First-principles data

hybrid DFT (HSE06) predicts that a MgPdF6(10-10) slab [R-3, rhombohedral] (slab thickness = 4.3 Å) has an electron affinity of 7.92 eV.